DFT results

r²SCAN+rVV10 predicts that Na₂SrUTe₄ (I4̄m2, no. 119) has a mean electron mass of 4.70 electron masses.
r²SCAN+rVV10 predicts that Tl₅UTe₅ (P1̄, no. 2) has a mean electron mass of 2.70 electron masses.
r2SCAN meta-GGA predicts that Rb₂Tl₂PtO₆ (C2/m, no. 12) has a mean electron mass of 0.63 electron masses.
r²SCAN+rVV10 gives BaAu₂SiSe₄ (I222, no. 23) a mean electron mass of 0.27 electron masses.